Computed values

[PBEsol ΔSCF on r2SCAN geometries] 4H-SiC [P63mc], C on Si's site next to F on C's site, 4H polytype, charge -1, on the C site with 4 Si at 1.88 to 1.90 Å and the Si site with 4 C at 1.89 to 1.90 Å, atom: Si with 1 F at 1.62 Å and 3 C at 1.83 to 1.86 Å, 1.6 Å from the defect (remark: such values missed their lab check; the frozen core may make Si's shifts 10 to 20% too large): ΔEB(Si 2p) relative to the same site in the perfect lattice = 0.32 eV, Si 2p core-level shift with respect to the site-averaged pristine bulk value = 0.30 eV
[r2SCAN on HSE06 geometries] monoclinic Ga2O3, (Li_Ga–F_O) defect complex, charge +1, spin 1, on the Ga site with 4 O at a mean 1.84 Å and the O site with 3 Ga at a mean 1.91 Å, about Cs symmetry, nucleus: Ga with 4 O at 1.82 to 1.89 Å, 1.89 Å from the atom with the most spin, mean of 2 alike (remark: the isotropic part lacks core polarization; in a test radical the isotropic part was over 25% off the all-electron value): gallium-69 contact hyperfine constant = -40.2 MHz, anisotropic part (A∥ − a_iso)/2 of the ⁶⁹Ga hyperfine interaction = 0.68 MHz
[HSE06 on r2SCAN geometries] amorphous In-Ga-Zn oxide (In:Ga:Zn = 2:1:3), O atom (bonded to 2 Ga and 1 Zn; 4.00 Å from the defect) at an O vacancy (charge +2; the missing O was bonded to 2 In and 2 Zn; nearest metals Zn at 2.1 Å, In at 2.3 Å, In at 2.3 Å, Zn at 2.4 Å and Zn at 3.5 Å) (remark: such values missed their lab check; a learned potential made the glass): ¹⁷O quadrupolar coupling constant C_Q = 5.11 MHz
[HISS] •As≡Ga3 dangling bond with an added F, near the interface of HfO2 on GaAs(110), 1.1-Å depth in GaAs relative to interface 2, where the lower (110) face of GaAs meets HfO2 (remark: one site in one model; shallow levels aren't counted; a lower structure may be missing; the passivant doesn't stay bonded at the defect; the defect moves or rebonds away from this site; its depth differs with its charge): q(EF = E_VBM), GaAs = -1 e, stable defect charge state at EF = EC of GaAs = -2 e
[r2SCAN+rVV10//rev-vdW-DF2] Al(CH3)2Cl* ⟶ Al(CH3)Cl* + CH3* on Al/Sc-terminated Al3Sc(111) with an Br areal density of 7.7 atoms per nm², slab cell with a surface area of 1.16 nm² (remark: the same calculation in rev-vdW-DF2 missed its lab check on clean surfaces' barriers): activation energy from the adsorbed reactant = 1.72 eV, energy of the activated complex relative to the reactant in the gas phase = 1.18 eV
[PBEsol at r2SCAN's lattice] tetragonal OSn, (H_i–N_O) defect complex, charge 0, C1 but nearly Cs symmetry, local vibrational mode: the highest of 4, mainly a stretch of N-H: wave number within the harmonic approximation = 3188 cm⁻¹
[r2SCAN+rVV10//rev-vdW-DF2] the reaction SiH3N(CH3)2* → N(CH3)2* + SiH3* on Si-terminated tetragonal WSi2(112) precovered with 14.5 Si per nm², 1.24 nm² cell (remark: the same calculation in rev-vdW-DF2 missed its lab check on clean surfaces' barriers; the search may have missed a lower arrangement of the layer): activation energy from the adsorbed reactant = 0.55 eV, energy of the activated complex relative to the reactant in the gas phase = -0.72 eV, transition-state energy relative to that on the clean surface, both referenced to the gas phase = 0.01 eV
[hybrid DFT (HSE06)] α-Al2O3, (Mg_Al–Ga_Al) defect complex, charge +1, spin 1, about C1 symmetry, nucleus: Al with 6 O at 1.82 to 1.99 Å, 6.59 Å from the atom with the most spin (remark: the isotropic part lacks core polarization): aluminum-27 A-tensor principal value closest to zero = -10.7 MHz, principal ²⁷Al hyperfine coupling of second-largest magnitude = -11.8 MHz, largest-magnitude principal value of the ²⁷Al hyperfine tensor = -12.2 MHz
[hybrid DFT (HSE06)] rhombohedral perovskite AlLaO3, Si_i migration, path: the lowest for long-range travel, charge 0 (remark: depends on the cell's size; not checked against measurements): diffusion energy barrier = 1.53 eV
[DFT (r2SCAN)] amorphous Ga-Zn oxide (Ga:Zn = 5:1), O atom (bonded to 3 Ga at 1.82 to 2.00 Å), defect-free, quenched sample 3 (remark: such values missed their lab check; a learned potential made the glass): ¹⁷O quadrupolar coupling constant C_Q = 3.57 MHz, asymmetry parameter η of the electric field gradient tensor = 0.36
[rev-vdW-DF2] HCO adsorbed at Ru(0001) with 1.3 nm⁻² of pre-adsorbed chd, 1.59 nm² cell, chd: 1,3-cyclohexadiene (remark: an adsorbed state may be short-lived; the search may have missed a lower arrangement of the layer): smallest bond length between C of the adsorbate and Ru of the surface = 1.98 angstrom, smallest bond length between O of the adsorbate and Ru of the surface = 2.14 angstrom, d_C–H of the adsorbed species = 1.11 angstrom, d_C–O of the adsorbed species = 1.28 angstrom
[DFT (r2SCAN)] bixbyite In2O3 [Ia-3], interstitial Cr, in the lowest form on its migration path (remark: depends on the cell's size; a rival form or path lies close; an unsure charge correction; not checked against measurements): relaxation volume ΔV_rel of the +3 charge state, Fermi energy at the valence band edge = 10.5 Å^3, V_rel (q = +3, EF = CBM) = 26.7 Å^3
[HSE06 on r2SCAN geometries] amorphous indium gallium oxide with an atomic In:Ga ratio of 1:2, O atom (bonded to 2 In and 2 Ga at 2.00 to 2.39 Å), pristine, quenched model 4 (remark: such values missed their lab check; a learned potential made the glass): ¹⁷O quadrupolar coupling constant C_Q = -2.23 MHz
[hybrid DFT (HSE06)] Si2CN4 [Aea2], Co on C's site, with the pure elements as reservoirs (remark: a hybrid suits this metal reservoir poorly; not checked against measurements): ΔHf (EF = E_VBM + Eg/2) = 4.28 eV, favored charge state for the Fermi level at the gap center = -1 e, charge-state +1 formation energy (EF at the VB maximum) = 3.46 eV, charge-state 0 formation energy (EF at the VB maximum) = 4.34 eV, charge-state -1 formation energy (EF at the VB maximum) = 7.17 eV, charge-state -2 formation energy (EF at the VB maximum) = 10.26 eV
[harmonic transition-state theory on r2SCAN+rVV10//rev-vdW-DF2] SiH2Cl2* dissociation into SiHCl2* and H* on Si-terminated NiSi2(111) with 15.6 preadsorbed Ni atoms per nm², slab cell with a surface area of 1.15 nm² (remark: the same calculation in rev-vdW-DF2 missed its lab check on clean surfaces' barriers; an adsorbed state may be short-lived; it may split as it lands): log10(k1/s⁻¹), forward step, T = 200 °C = 12.3, log10(k1/s⁻¹), forward step, T = 300 °C = 12.4, log10(k1/s⁻¹), forward step, T = 400 °C = 12.5
[r2SCAN+rVV10] tetragonal (P42/nmc) ZrO2 with Al on 12.5% of the cation sites and compensating vacancies on 3.12% of the O sites, clamped to the polar phase's (111) plane at -2% biaxial strain, in its own lowest orientation, one quasi-random Zr28Al4O62 cell (remark: not checked against measurements; the tetragonal cell is distorted, and is tetragonal only on average): shortest lattice parameter of the pseudocubic cell = 5.035 angstrom, intermediate pseudo-cubic cell parameter = 5.074 angstrom, length of the longest pseudocubic cell edge = 5.156 angstrom
[hybrid DFT (HSE06)] monoclinic O2Zr, (F_O–Al_Zr) defect complex, charge +1, spin 1/2, on the O site with 3 Zr at a mean 2.09 Å, about C1 symmetry, nucleus: Zr with 7 O at 2.03 to 2.32 Å, 2.13 Å from the atom with the most spin (remark: a lower, rearranged state exists): ⁹¹Zr nuclear quadrupole coupling constant (NQCC) = -28.5 MHz, ηQ = 0.08, net unpaired spin inside the atomic Voronoi polyhedron = -0.017 electrons, atomic s spin population ρs (PAW sphere) = -0.003 electrons, local p-channel spin population (PAW-sphere projection) = -0.001 electrons, integrated d spin density inside the atomic PAW sphere = -0.013 electrons
[rev-vdW-DF2] Ta(cyclo[CCHCHCHCH])(CO)4 adsorbed on N-terminated ε-TaN(10-11) (remark: an adsorbate's ring lies on the surface, and has nearly left its metal; some starts fell apart, so it may be short-lived): smallest bond length between Ta of the adsorbate and N of the surface = 2.05 angstrom, shortest adsorbate-surface Ta-Ta bond length = 3.01 angstrom, smallest bond length between C of the adsorbate and Ta of the surface = 2.15 angstrom, smallest bond length between O of the adsorbate and Ta of the surface = 2.13 angstrom, r_max(Ta–C), adsorbate-internal bonds = 2.54 angstrom, largest C-C bond length inside the adsorbate = 1.45 angstrom
[DFT (r2SCAN)] La_Ru substitutional defect in amorphous Ru46W28N26, averaged over sites (remark: not checked against measurements; a learned potential made the glass; only 2 sites gave a value): substitutional formation energy referenced to bulk La and bulk Ru = 0.13 eV
[r2SCAN-D4/SMD//B3LYP-D4] wet-etch step in which aqueous OH⁻ breaks the Ti-O bond of the TiO2 cluster model Ti(OH)3-OTi(OH)3, 6 extra explicit H2O, [etchant] = 1 M, hydrolysis pathway (remark: this method missed its lab check; includes the metal's uptake of water; the metal may hold too few waters; forms with a further bridge, which can be much lower, were left out): complexation free energy at 25 °C (reactant complex minus separated reactants) = -50.5 kJ mol⁻¹, activation free energy ΔG‡ for breaking the Ti-O bond at 25 °C (referenced to infinitely separated reactants) = -12.1 kJ mol⁻¹, G(product complex) − G(separated reactants) at 25 °C = -25.4 kJ mol⁻¹
[rev-vdW-DF2] H-terminated Si(111) (apart from the reaction site), band of the antisymmetric B-H stretch of BH2 bonded to Si (one mode per cell) at the reacting site after the step BH3(g) → BH2* + H* (at two neighbouring top atoms (bare Si and bare Si)), 1.2 nm² per periodic cell (remark: not checked against measurements; the product may have lower forms): IR intensity per cell with the field normal to the surface = 0.0 km/mol
[HISS] zinc-blende Si0.5Ge0.5, (V_Ge–Ga_Si) defect complex, ordered alloy, total magnetic moment 0 μB for q = +1 and 1 μB for q = 0 (remark: the same atoms are lower as another defect; the carrier changes its orbital on the way; such barriers missed their lab check, and real ones can be far lower): classical h⁺ capture barrier (CCD curve crossing, q_initial = 0) = 0.00 eV
[binary-encounter-Bethe (BEB) theory on G0W0 levels//ωB97X-D3(BJ)] gaseous Ti(OMe)4(OH2), name: aquatetramethoxotitanium (remark: not checked against measurements): total ionization cross section at an incident electron energy of 10 eV = 0.0199 Å², total ionization cross section at an incident electron energy of 12 eV = 0.997 Å², total ionization cross section at an incident electron energy of 15 eV = 3.12 Å², total ionization cross section at an incident electron energy of 20 eV = 8.61 Å², total ionization cross section at an incident electron energy of 30 eV = 16.7 Å², total ionization cross section at an incident electron energy of 50 eV = 24.1 Å²
[harmonic transition-state theory on RPBE//rev-vdW-DF2] SiH3I* → SiH2I* + H* on the Ni/Si-terminated NiSi(010) surface (lattice parameters b < a < c) (remark: it probably has a faster way to split): log10(k1/s⁻¹), forward step, T = 200 °C = 12.5, log10(k1/s⁻¹), forward step, T = 300 °C = 12.6, log10(k1/s⁻¹), forward step, T = 400 °C = 12.7, common logarithm of the rate constant of the back reaction in s⁻¹ per site, at 300 °C and unit coverages = 7.8, log10 of the fraction of gas-phase collisions with the surface that lead to reaction at 300 °C = -2.2